Formula	Symmetry	Case	Method	Remark	M$_{tot}$ per cell [μ_B]	Maximum site-projected spin moment [μ_B]
monoclinic Ag$_2$CO$_3$	-	point defect Ni$_{\mathrm{Ag}}$, site fraction 1/12	DFT (PBEsol)	-	1	0.729
CuZn2WO6	P1	neutral O vacancy (site 1 of 6), 30-atom cell	HSE06 hybrid DFT	-	1	0.750
LiBaAs	P$\bar{6}$m2, No. 187	point defect Y$_{\mathrm{Ba}}$, site fraction 1/8	DFT (PBEsol)	doubtful: the moment doesn't fit the electron count, so bands are partly filled on this k-mesh	0.855	0.122
Mg$_2$VO$_4$	Fd$\bar{3}$m, No. 227	point defect Cl$_{\mathrm{O}}$, 6.25% Cl doping	HSE06 hybrid DFT	-	5	1.552
K$_2$CuNiF$_6$	I4/mmm, No. 139	point defect Ca$_{\mathrm{K}}$, site fraction 1/6	DFT (PBEsol)	-	4	1.492
thortveitite (Sc2Si2O7)	C2/m	Cr substituting for Si, 1 in 8	DFT-LDA	-	2	1.674
Mg$_3$BN$_3$	P4/mmm, No. 123	point defect Na$_{\mathrm{Mg}}$ (5-fold site), site fraction 1/24	OFR2	doubtful	0.333	0.133
Cd5HgTe6	R3	neutral Cd vacancy (site 2 of 3), 24-atom cell	PBEsol+D3	doubtful: the moment doesn't fit the electron count, so bands are partly filled on this k-mesh	1.095	0.088
LuAlNb$_2$O$_8$	P1, No. 1	point defect Hf$_{\mathrm{Nb}}$ (6-fold site), site fraction 1/6	N12	-	1.001	0.638
Cd$_2$SnO$_4$	Pbam, No. 55	point defect Cu$_{\mathrm{Sn}}$, site fraction 1/4	DFT (PBEsol)	-	0.999	0.388
Sr$_2$SnO$_4$	Cmce, No. 64	point defect Bi$_{\mathrm{Sn}}$, site fraction 1/4	r2SCAN meta-GGA	-	1	0.196
ReI3	P21/m	Mn substituting for Re (7-fold site), 1 in 6	HSE06 hybrid DFT	-	0.000	3.576
ScVO$_4$	P2/c, No. 13	neutral point defect Vac$_{\mathrm{V}}$, supercell of 48 atoms	BLYP	-	5	1.284
Cs$_2$HgI$_4$	P2$_1$, No. 4	neutral point defect Cs$_{\mathrm{i}}$, supercell of 28 atoms	DFT-LDA	doubtful: the moment doesn't fit the electron count, so bands are partly filled on this k-mesh	0.749	0.274
BiInMn$_2$O$_6$	R3, No. 146	point defect Sb$_{\mathrm{Bi}}$, site fraction 1/4	r2SCAN+rVV10	-	34	4.176
BeAg2SnS4	I-4	V substituting for Sn, 1 in 4	mBJ	-	1	0.983